Calculated properties

Within DFT-r2SCAN, Y3MgPd2 intermetallic (P4/mmm) is found to have a reflectance (450 nm) of 42 %, a reflectance (550 nm) of 49 %, a reflectance (633 nm) of 55 % and a reflectance (650 nm) of 57 %. Within DFT-r2SCAN, barium rhodium silicide (BaRh4Si4) (I4/m) is found to have a reflectance (450 nm) of 47 %, a reflectance (550 nm) of 51 %, a reflectance (633 nm) of 54 % and a reflectance (650 nm) of 54 %. SrPdCuGa2 intermetallic (I-4m2) was studied in DFT-r2SCAN, where its reflectance (450 nm) equals 56 %, its reflectance (550 nm) equals 71 %, its reflectance (633 nm) equals 67 % and its reflectance (650 nm) equals 67 %. BaAgAuZn intermetallic (R3m) was studied in DFT-r2SCAN, where its reflectance (450 nm) equals 57 %, its reflectance (550 nm) equals 64 %, its reflectance (633 nm) equals 66 % and its reflectance (650 nm) equals 66 %. Within DFT-r2SCAN, zirconium nitride (Zr7N8) (P-1) is found to have a reflectance (450 nm) of 15 %, a reflectance (550 nm) of 35 %, a reflectance (633 nm) of 63 % and a reflectance (650 nm) of 66 %. Within DFT-r2SCAN, Ca2AlSi3 (Imm2) is found to have a reflectance (450 nm) of 39 %, a reflectance (550 nm) of 39 %, a reflectance (633 nm) of 45 % and a reflectance (650 nm) of 46 %. Within DFT-r2SCAN, cerium cobalt silicide (CeCoSi) (P4/nmm) is found to have a reflectance (450 nm) of 43 %, a reflectance (550 nm) of 50 %, a reflectance (633 nm) of 54 % and a reflectance (650 nm) of 54 %. Within DFT-r2SCAN, NiPtZn3 (C2/c) is found to have a reflectance (450 nm) of 55 %, a reflectance (550 nm) of 59 %, a reflectance (633 nm) of 59 % and a reflectance (650 nm) of 60 %. Within DFT-r2SCAN, Ca2ZnGa2 intermetallic (C2/m) is found to have a reflectance (450 nm) of 51 %, a reflectance (550 nm) of 56 %, a reflectance (633 nm) of 58 % and a reflectance (650 nm) of 58 %. Within DFT-r2SCAN, NbW6Mo intermetallic (P4/mmm) is found to have a reflectance (450 nm) of 53 %, a reflectance (550 nm) of 56 %, a reflectance (633 nm) of 58 % and a reflectance (650 nm) of 58 %. hafnium niobium silicide (HfNbSi) (I4/mmm) was studied in DFT-r2SCAN, where its reflectance (450 nm) equals 52 %, its reflectance (550 nm) equals 57 %, its reflectance (633 nm) equals 54 % and its reflectance (650 nm) equals 54 %. CaMg3Zn8 intermetallic (P3m1) was studied in DFT-r2SCAN, where its reflectance (450 nm) equals 75 %, its reflectance (550 nm) equals 75 %, its reflectance (633 nm) equals 75 % and its reflectance (650 nm) equals 75 %.